Computed values

r2SCAN+rVV10 gives Ca7CuPt2O12 [C2] (remark: the magnetic order is undecided) a magnetic moment of 0.05 μB per atom. HSE06 hybrid DFT gives Rb₂SrCl₄ [Pbam, no. 55] a theoretical least direct gap of 6.31 eV and a theoretical band gap with spin-orbit coupling of 6.28 eV. r2SCAN meta-GGA predicts that Cu₂ZnSiSeS₃ [Cm, no. 8] has a bulk modulus of 84 GPa. r2SCAN meta-GGA predicts that Rb2NaInF6 [Fm-3m] has a magnetic moment of 0.00 μB per atom. r2SCAN meta-GGA predicts that Co₃Ga₂Sn₂ [Immm, no. 71] has a formation energy of 0.01 eV per atom. r2SCAN meta-GGA gives LaNiAs₂ [I4̄m2, no. 119] a formation energy of -1.03 eV per atom. HSE06 hybrid DFT predicts that GePN3 [Cc] has a theoretical least direct gap of 5.31 eV and a theoretical band gap with spin-orbit coupling of 5.30 eV. r2SCAN+U gives Y2V2O7 [Fd-3m] a magnetic moment of 0.18 μB per atom. r2SCAN meta-GGA predicts that Th₃PbC₂ [P6₃/mmc, no. 194] has a volume of 23.7 Å³ per atom. r2SCAN meta-GGA predicts that YHf3N4 [P63/mmc] has a formation energy of -1.91 eV per atom. r2SCAN meta-GGA gives the (001) surface of LaIn2Br5 [Pnma] a surface energy of 0.15 J/m². r2SCAN meta-GGA gives a (110)-oriented surface of Sc₂FeRh₅B₂ [P4/mbm, no. 127] a surface energy of 2.33 J/m².